Computed values

Calculations on Y2In on ZnO(10-10) with r²SCAN with HSE06 band edges (remark: this method failed its lab check) yield an n-type SBH of -0.06 eV and a p-type SBH of 2.56 eV.

With r²SCAN with HSE06 band edges, we obtain for Mo5Si3 on InGaP2(110) (remark: this method failed its lab check) an n-type SBH of 0.57 eV and a p-type SBH of 1.17 eV.

With r²SCAN+rVV10 with HSE06 band edges, we obtain for In(101) on BaF2(110) (fluorite structure) an n-type SBH of 3.10 eV.

With r2SCAN meta-GGA, we obtain for Ga substituting for Si at the CoSi2(110)/Si(110) interface (2D concentration of 1.59×10¹⁴ atoms per cm²) (remark: an idealized interface; this method failed its lab check) an electron injection barrier at the contact of 0.44 eV and a Φ_Bp of 0.34 eV.

With r²SCAN with HSE06 band edges, we obtain for a film of MoSi2 on Si(001), with W segregated at the interface (remark: this method failed its lab check) an n-type SBH of 0.63 eV and a p-type SBH of 0.48 eV.

With r²SCAN+rVV10 with HSE06 band edges, we obtain for I41/amd YSi2(001) on P63/mmc MoSe2(0001) (remark: this method failed a lab check: a barrier's change between two metals on one substrate) an n-type SBH of 0.49 eV and a p-type SBH of 0.91 eV.

Calculations on a tetragonal PdHg(101) contact to columbite-type MgNb2O6(110) with r²SCAN+rVV10 with HSE06 band edges (remark: this method failed a lab check: a barrier's change between two metals on one substrate) yield an n-type SBH of 1.70 eV and a p-type SBH of 3.48 eV.

With r²SCAN+rVV10 with HSE06 band edges, we obtain for Fd-3m ZrW2(111) on Fddd Ag2SeO4(001) (remark: this method failed a lab check: a barrier's change between two metals on one substrate) an n-type SBH of 0.35 eV and a p-type SBH of 1.68 eV.